Calculated properties

Zn$_{3}$AlGa$_{4}$ in R$\bar{3}$m | HSE | density of states within about 0.4 eV of the Fermi energy 0.287 states/eV per atom | largest normal-mode wavenumber at the simulation cell's Brillouin-zone center 291.1 cm-1